RPBE//r²SCAN+rVV10 run on AlN(0001), with three F for every four top Al atoms, reaction Al* + F* + Hacac(g) → Al(acac)* + HF(g) at a top Al atom (originally bonded to 3 N and 3 F), 1.33 nm² cell (remark: not checked against measurements; the polar slab has an unscreened field) finished: reaction energy of the ligand uptake step = -1.07 eV
r²SCAN+rVV10 run on amorphous Al2O3 film surface carrying 7.2 fluorine atoms per nm², reaction Al(CH3)2* + F* + Al(CH3)3(g) → Al(CH3)3* + AlF(CH3)2(g) at a top Al atom (originally bonded to 2 O and 2 F), surface unit cell of 1.11 nm² (remark: not checked against measurements; a state may be metastable; one patch of a glass that a learned potential made; the surface is metastable, as it has a lower form) finished: reaction energy of the ligand uptake step = 1.20 eV
rev-vdW-DF2//r²SCAN+rVV10 run on amorphous AlOF, reaction Al(acac)2* + F* + Hacac(g) → Al(acac)3* + HF(g) at a top Al atom (originally bonded to 4 F and 2 O), in a rebuilt form of the surface, 1.39 nm² cell (remark: not checked against measurements; a state may be metastable; crowded by its periodic images; one site of one small amorphous model) finished: reaction energy of the ligand uptake step = 1.49 eV
rev-vdW-DF2//r²SCAN+rVV10 run on (111) surface of iridium with one adatom, reaction IrCl2(PMe3)* + PMe3(g) → IrCl2(PMe3)2* at the added Ir atom (originally bonded to 3 Ir), surface unit cell of 1.59 nm² (remark: not checked against measurements; a state may be metastable) finished: reaction energy of the ligand uptake step = -2.03 eV
HSE06-D3(BJ)//r²SCAN+rVV10 run on pristine bixbyite In2O3(111) surface, reaction InCl3* + TMEDA(g) → InCl3(TMEDA)* (TMEDA = tetramethylethylenediamine) at a top In atom (originally bonded to 5 O), surface unit cell of 1.78 nm² (remark: not checked against measurements; a state may be metastable; the last uptake includes an O atom's return to its site) finished: reaction energy of the ligand uptake step = -1.80 eV
rev-vdW-DF2//r²SCAN+rVV10 run on fluorine-terminated m-HfO2(-111) with a F surface density of 18.3 nm⁻², reaction Hf* + F* + Al(CH3)3(g) → Hf(CH3)* + AlF(CH3)2(g) at a top Hf atom (originally bonded to already come out onto the surface, 6.3 Å from its site, and has 6 F), 1.31 nm² supercell with the surface rebuilt (remark: not checked against measurements; the surface has many rebuilt forms, and lower ones may exist; the surface is metastable, as it has a lower form) finished: reaction energy of the ligand uptake step = 0.22 eV
RPBE//r²SCAN+rVV10 run on α-AlF3(01-12) with an added AlF3 monomer, reaction Al(hfac)* + F* + Hhfac(g) → Al(hfac)2* + HF(g) at the added Al atom (originally bonded to 5 F), surface unit cell of 1.92 nm² (remark: not checked against measurements; a state may be metastable; crowded by its periodic images) finished: reaction energy of the ligand uptake step = 0.49 eV
RPBE//r²SCAN+rVV10 run on HfF4(100) with one added HfF4 unit, reaction Hf* + F* + Hacac(g) → Hf(acac)* + HF(g) at the added Hf atom (originally bonded to 6 F), 1.52 nm² cell (remark: not checked against measurements) finished: reaction energy of the ligand uptake step = -0.51 eV